## monoclinic HfO₂, Co interstitial defect (Coᵢ), charge +2, spin 1/2, about Ci symmetry, nucleus: Hf with 7 O at 2.02 to 2.27 Å, 4.69 Å from the atom with the most spin, mean of 2 alike
DD-PBE0 on HSE06 geometries results
remark: hardly checked against measurements for such a metal; the isotropic part lacks core polarization
A_iso(¹⁷⁷Hf): 2.91 MHz
dipolar ¹⁷⁷Hf hyperfine coupling constant T (A∥ = a_iso + 2T): 0.46 MHz